formula & space group & case & theory & remark & result & expt. \\
\hline
ordered W$_{0.4}$Mo$_{0.6}$Se$_2$ & - & tantalum substituting for molybdenum (site 3 of 3) in a sheet, x_Ta = 16.7% & LDA & - & electron work function 5.73 eV & - \\
Ta6CrRu & I4/mmm & Mn substituting for Ru, 1 in 4 & GGA-PBEsol & - & substitutional energy 0.79 eV & - \\
AgTeSe$_4$ & P2/c & (110) surface plane, film thickness 7.9 Å & PET-OMAD-S (machine-learned potential) & - & surface formation energy 0.11 J/m^2 & - \\
WTiO$_4$ (tungsten titanium oxide) & Pmc2$_1$ & (110) surface plane, film thickness 3.6 Å & GGA-PBEsol & - & calculated band gap 0.22 eV & - \\
intermetallic CoPt$_3$ & R$\bar{3}$m & (11$\bar{2}$0) surface plane, film thickness 4.1 Å & optB88-vdW & - & electron work function 5.09 eV & - \\
Al & R$\bar{3}$m & (0001) surface plane, film thickness 14.0 Å & vdW-DF-cx & - & electron work function 3.88 eV & Al (phase not stated): work function = 4.28 eV (electrode, literature value used for barrier calculation) \\
GeS$_2$O$_8$ & C2/m & - & r²SCAN+D3(BJ) & - & a 9.148 Å; c 4.443 Å & - \\
AgGa4Al3 & C2/m & (010) surface, 4.3 Å film & HSE12s & - & electron work function 4.45 eV & - \\
intermetallic ZrNi$_4$Ga & F$\bar{4}$3m & - & r²SCAN+SOC & - & density of electronic states g(E) within roughly 0.4 eV on either side of the Fermi level 0.793 states/eV per atom & - \\
intermetallic Ta$_2$RuPt & C2/m & (001) surface plane, film thickness 9.7 Å & HSE06 & - & calculated band gap 0.00 eV & - \\
intermetallic FeRhPdZn & F$\bar{4}$3m & aluminum substituting for iron, 1 out of 8 & r²SCAN & - & substitutional energy -1.75 eV & - \\
IrAgBi$_2$O$_8$ (iridium silver bismuth oxide) & P2/m & neutral antisite iridium on the bismuth sublattice, 24-atom cell, μ$_i$ = μ$_i$(pure element) & vdW-DF2 & - & defect formation enthalpy ΔH$_f$ 0.76 eV & - \\
HfAuN (hafnium gold nitride) & R$\bar{3}$m & (10$\bar{1}$1) surface plane, film thickness 12.1 Å & GGA-PBEsol & doubtful: the cells may differ in a second way, such as a distortion that only some of them made, so their differences needn't come from the stated change & electron affinity (EA) 4.47 eV & - \\
Ga$_2$Al$_2$B$_2$As$_5$P & C2 & - & HSE06 & - & formation energy per atom -0.24 eV/atom & - \\
ZnGaNO & Pca2$_1$ & - & LDA+U & - & calculated widest DOS gap near the Fermi level E$_F$ 1.437 eV; calculated energy separation between the highest filled and lowest empty states 1.437 eV & - \\
Sc3BiTe2 & Immm & (001) surface, 6.2 Å film & r²SCAN+SOC & - & density of electronic states g(E) within roughly 0.2 eV on either side of the Fermi level 0.601 states/eV per atom & - \\
SrYCuSeTe$_2$ & Cmcm & - & B3LYP & - & threshold energy for strong absorption (10 per micrometer) 3.363 eV; 589 nm reflectivity 24.11 %; index of refraction at 589 nm 2.929; optical extinction coefficient at a wavelength of 589 nm 0.002; index of refraction at 193 nm 2.281; optical extinction coefficient at a wavelength of 193 nm 1.927 & - \\
Ir$_3$PtNi$_4$Si$_8$ (iridium platinum nickel silicide) & Pm & neutral vacancy on the nickel sublattice (site 2 of 4), 32-atom cell, μ$_i$ = μ$_i$(pure element) & PET-OMat-S (machine-learned potential) & - & defect formation enthalpy ΔH$_f$ 2.35 eV & - \\
ThIrSi$_3$ (thorium iridium silicide) & I4mm & (100) surface plane, film thickness 6.4 Å & PET-OMat-S (machine-learned potential) & - & surface formation energy 1.30 J/m^2 & - \\
LiAuS$_2$ (lithium gold sulfide) & C2/m & (100) surface plane, film thickness 6.7 Å & HSE06 & - & calculated band gap 1.85 eV & - \\
intermetallic Mg$_2$PbCu$_2$In$_2$ & C2/m & - & PET-OMat-S (machine-learned potential) & - & formation energy per atom -0.01 eV/atom & - \\
Sr$_2$TiPtO$_6$ (strontium titanium platinum oxide) & I4/m & - & GGA-PBEsol & doubtful & electron effective mass m* 0.40 m0 & - \\
intermetallic In$_2$Sn$_7$ & P$\bar{3}$1m & (10$\bar{1}$0) surface plane, film thickness 4.9 Å & LDA & doubtful: it includes the strain energy of another functional's geometry & surface formation energy 0.54 J/m^2 & - \\
Y$_8$GaGe$_3$Te$_4$ & R$\bar{3}$m & neutral antisite germanium on the tellurium sublattice (site 1 of 2), 32-atom supercell & GGA-PBEsol & - & density of electronic states g(E) within roughly 0.4 eV on either side of the Fermi level 0.463 states/eV per atom & - \\